r2SCAN run on alpha-PbO2-type SnO2 in Pbcn, Ru substituting for Sn, 1 in 8 finished: lattice constant a = 4.694 Å, lattice constant b = 5.721 Å, lattice constant c = 5.242 Å, mean distance from the doped site to its 6 nearest neighbours = 2.009 Å, change in volume per atom = -1.121 %
r2SCAN run on BaPdGeSi2 in I4mm, neutral Pd-on-Si antisite, 45-atom cell finished: density of states within about 0.4 eV of the Fermi level = 0.337 states/eV per atom
HSE06 run on calcium orthostannate (Ca₂SnO₄) in Pbam, (100)-oriented surface, slab thickness = 8.6 Å finished: electron affinity = 3.60 eV
r2SCAN run on La-Co-Rh-Pt compound La₂Co₃RhPt₆ in C2/m (remark: not the ground state) finished: density of states within about 0.4 eV of the Fermi level = 0.613 states/eV per atom, spin polarisation near the Fermi level = -30.70 %, shear modulus (Hill average) = 54.71 GPa, Young's modulus (Hill average) = 147.7 GPa, largest spin moment on one atom = 2.176 μB, energy of mixing from LaRh2Pt3 and LaCo2Pt3 in the Cmmm structure = 4.761 meV/atom
PET-MAD-S 1.6 (machine-learned potential) run on Ta-Nb-W compound Ta₂NbW₅ in P2/m finished: energy of formation = -0.06 eV per atom
HSE06 run on AlBNP in Pmc2₁, O atom occupying a N lattice site (ON), 1/8 substitution finished: computed widest gap near the Fermi level = 1.566 eV, computed gap between filled and empty levels = 0.000 eV
PBEsol run on Ir-Rh-Co compound Ir₂Rh₃Co₅ in P3m1 finished: lattice constant a = 2.625 Å, lattice constant c = 20.63 Å
N12 run on Ba-Pt-Zn compound Ba₂PtZn₂ in C2/m finished: density of states within about 0.4 eV of the Fermi level = 0.646 states/eV per atom
LDA run on BaYIn2 in P4/mmm finished: density of states within about 0.2 eV of the Fermi level = 0.725 states/eV per atom, mean Fermi velocity = 4.178 10⁵ m/s
HSE06 run on Si₄C in R3̄m finished: density of states within about 0.2 eV of the Fermi level = 0.060 states/eV per atom
r²SCAN+rVV10 run on zirconium nickel silicide ZrNi₂Si₂ in P4/nmm, (100)-oriented surface, slab thickness = 3.8 Å finished: work function = 4.52 eV
r2SCAN run on Cd₆SSe₄Te in C2, (100)-oriented surface, slab thickness = 6.5 Å finished: electron affinity = 3.94 eV
LDA run on strontium copper arsenide SrCuAs in P6̄m2, (112̄0)-oriented surface, slab thickness = 6.2 Å finished: computed band gap = 0.00 eV
PBEsol run on Nb-Ru-Co compound NbRuCo in P6₃/mmc finished: energy of formation = -0.24 eV per atom
r2SCAN run on Mo-Al compound MoAl₅ in P6₃22, Mn atom occupying a Mo lattice site (MnMo), x_Mn = 12.5% finished: density of states within about 0.4 eV of the Fermi level = 0.208 states/eV per atom
optB88-vdW run on PtAl4Si in P4/mmm, neutral Pt-on-Al antisite, 24-atom cell finished: density of states within about 0.4 eV of the Fermi level = 0.310 states/eV per atom